Computed values

Formula & Space group & System & Functional & Remark & Result & measured \\
\hline
NiAl & Pm-3m & (6 -1 1) surface, unreconstructed, vicinal to Al-ended (100), lowest-energy edge termination in PBEsol at midway chemical potentials, whose least coordinated atom is Al with 7 neighbours, with 1 fewer Al atom per period than the crystal and its terraces would have & LDA on rescaled PBEsol geometries & not checked against measurements & work function Φ 4.31 eV & - \\
cubic Ir & No. 225 & (112) surface plane, unreconstructed (111) vicinal & LDA on rescaled PBEsol geometries & not checked against measurements & work function Φ 5.69 eV & Ir (phase not stated): work function = 5.4 eV (value at 0 K, vacuum thermionic emission) \\
hexagonal Ru & No. 194 & decohesion at a (0001) layer of copper atoms substituting for ruthenium, 3.95 Cu atoms/nm² (1 per 4 primitive surface cells), charge-neutral supercell, cleaved between atomic layers 2.13 Å apart, Cu on the relaxed cleavage surface & DFT (r2SCAN) & - & work function Φ (of the face with Cu) 4.88 eV & - \\
monoclinic CuAl & No. 12 & (100) surface plane, outer planes as cut: Al/Al/Cu/Cu at depths of 0.0/0.3/1.2/1.3 Å, axes: 12.1 × 4.1 × 6.9 Å & optB88-vdW//rev-vdW-DF2 & not checked against measurements & work function Φ 4.21 eV & - \\
Cu(111) under 3% of biaxial tension & - & - & r2SCAN+rVV10 & - & work function Φ 4.80 eV & - \\
cubic Rh & No. 225 & (3 $\bar{1}$ 1) facet, unreconstructed (100) vicinal & LDA on rescaled PBEsol geometries & not checked against measurements & work function Φ 5.18 eV & - \\
hexagonal Co & No. 194 & decohesion at a (0001) layer of yttrium atoms substituting for cobalt, 4.78 Y atoms/nm² (1 per 4 primitive surface cells), charge-neutral supercell, cleaved between atomic layers 1.98 Å apart, Y on the relaxed cleavage surface & DFT (PBEsol) & - & work function Φ (of the face with Y) 2.37 eV & - \\
NiSi2 & - & (331) surface, fluorite structure, unreconstructed, terrace ending in a whole Si-Ni-Si layer, vicinal to (111), lowest-energy edge termination in PBEsol at midway chemical potentials, whose least coordinated atom is Ni with 6 neighbours, stoichiometric & RPBE on rescaled PBEsol geometries & not checked against measurements & work function Φ 4.59 eV & - \\
Mo-alloyed W(110), with a top-layer Mo fraction of 0.25 & - & - & DFT (PBEsol) & the added element's arrangement is assumed & work function Φ 4.84 eV & - \\
cubic Mo & No. 229 & (750) surface plane, unreconstructed (110) vicinal & DFT (PBEsol) & not checked against measurements & work function Φ 4.43 eV & Mo (Im-3m): work function = 4.6 eV (approximate value) \\
orthorhombic RhSi & No. 62 & (101) surface plane, outer planes as cut: Si/Si/Si/Si at depths of 0.0/0.5/1.6/2.0 Å, axes: 5.6 × 3.1 × 6.4 Å & rev-vdW-DF2 & not checked against measurements; the surface reconstructs far from this termination & work function Φ 4.91 eV & - \\